DFT results

Q: What does ωB97M-V//ωB97X-D3(BJ) give for the gas-phase dissociation Mo(O)EtCl⁺ → MoOCl + C2H5⁺ (remark: not checked against measurements)?
A: The energy of dissociation at 0 K is 3.05 eV.

Task: estimate the ωB97M-V//ωB97X-D3(BJ) result for the gas-phase dissociation SiCl2(OSiMe3)⁻ → SiCl(OSiMe3)⁻ + Cl (remark: not checked against measurements).
Answer: energy of dissociation at 0 K 4.89 eV

Q: What does ωB97M-V//ωB97X-D3(BJ) give for the gas-phase dissociation Hf(MeCp)Me⁻ → HfMe + MeCp⁻ (remark: not checked against measurements)?
A: The energy of dissociation at 0 K is 3.05 eV.

Q: What does ωB97M-V//ωB97X-D3(BJ) give for the gas-phase dissociation Si(OMe)2(OiPr)⁻ → Si(OMe)(OiPr) + OCH3⁻ (remark: not checked against measurements)?
A: The energy of dissociation at 0 K is 2.72 eV.

Task: estimate the ωB97M-V//ωB97X-D3(BJ) result for Pt(CO)⁺ formation from gaseous PtCl(CO)⁺ by neutral loss of Cl (remark: not checked against measurements).
Answer: energy of dissociation at 0 K 2.29 eV

Q: What does ωB97M-V//ωB97X-D3(BJ) give for the breakup of the free negative ion VO(OH)<sub>2</sub>⁻ into V(OH)<sub>2</sub> and O⁻ fragments (remark: not checked against measurements; unsure, as CCSD(T) disagrees)?
A: The energy of dissociation at 0 K is 5.64 eV.

Task: estimate the ωB97M-V//ωB97X-D3(BJ) result for loss of OH⁺ from gaseous ZrF<sub>3</sub>(OH)⁺ to leave neutral ZrF<sub>3</sub> (remark: not checked against measurements).
Answer: energy of dissociation at 0 K 6.72 eV

Task: estimate the ωB97M-V//ωB97X-D3(BJ) result for the gas-phase dissociation SiCpF3⁺ → SiCpF2 + F⁺ (remark: not checked against measurements).
Answer: energy of dissociation at 0 K 15.79 eV

Task: estimate the ωB97M-V//ωB97X-D3(BJ) result for TaBr⁺ formation from gaseous TaBr<sub>2</sub>⁺ by neutral loss of Br (remark: not checked against measurements).
Answer: energy of dissociation at 0 K 4.13 eV

Q: What does ωB97M-V//ωB97X-D3(BJ) give for the gas-phase dissociation SiO(OH)⁺ → SiO + OH⁺ (remark: not checked against measurements)?
A: The energy of dissociation at 0 K is 6.36 eV.

Q: What does ωB97M-V//ωB97X-D3(BJ) give for anion fragmentation (Mo(CF<sub>3</sub>)F<sub>5</sub>⁻ → MoF<sub>5</sub> + CF<sub>3</sub>⁻, gas phase) (remark: not checked against measurements)?
A: The energy of dissociation at 0 K is 3.43 eV.

Q: What does ωB97M-V//ωB97X-D3(BJ) give for the gas-phase dissociation GeMe(NMe2)⁺ → GeMe + NMe2⁺ (remark: not checked against measurements; a ground state's spin is unsure; the ion is taken intact, though it has a lower isomer)?
A: The energy of dissociation at 0 K is 4.20 eV.

Q: What does ωB97M-V//ωB97X-D3(BJ) give for the gas-phase reaction MnH(CO)<sub>3</sub>⁻ → MnH(CO)<sub>2</sub>⁻ + CO (remark: not checked against measurements; spin-contaminated)?
A: The energy of dissociation at 0 K is 0.96 eV.

Q: What does ωB97M-V//ωB97X-D3(BJ) give for the gas-phase dissociation HNO3⁺ (in loosely held pieces) → NO2⁺ + OH (parent molecule: nitric acid) (remark: not checked against measurements)?
A: The energy of dissociation at 0 K is 0.53 eV.

Q: What does ωB97M-V//ωB97X-D3(BJ) give for the gas-phase dissociation SiCl2(py)⁻ → SiCl2⁻ + pyridine (py: pyridine) (remark: not checked against measurements)?
A: The energy of dissociation at 0 K is 1.15 eV.

Q: What does ωB97M-V//ωB97X-D3(BJ) give for the gas-phase dissociation IrCp(C4H6)⁺ → Ir(C4H6)⁺ + Cp (ligand: butadiene) (remark: not checked against measurements)?
A: The energy of dissociation at 0 K is 4.92 eV.